Calculated properties

tetradymite-type Bi₂Se₂Te, two-dimensional structure, 3 ML by PBE+D3(BJ) -> E_vac − E_CBM 4.81 eV